tetragonal La2Rh4FeAs3 [P-4m2, tetragonal] by PBEsol+DMFT -> largest persistent d-electron local moment in the paramagnet 2.502 μB, instantaneous d-shell moment (maximum over sites) 2.728 μB
tetragonal MgCoAgIn [P-42m, tetragonal] by PBEsol+DMFT -> largest persistent d-electron local moment in the paramagnet 1.068 μB, instantaneous d-shell moment (maximum over sites) 1.588 μB, quasiparticle mass renormalization 2.588
orthorhombic V3CP [Cmcm, orthorhombic], +0.5% isotropic strain within the (001) plane by PBEsol+DMFT -> largest persistent d-electron local moment in the paramagnet 0.187 μB, instantaneous d-shell moment (maximum over sites) 1.820 μB, quasiparticle mass renormalization 1.236
cubic PdGe [F-43m, cubic] by PBEsol+DMFT -> largest persistent d-electron local moment in the paramagnet 0.000 μB, instantaneous d-shell moment (maximum over sites) 0.778 μB, quasiparticle mass renormalization 1.012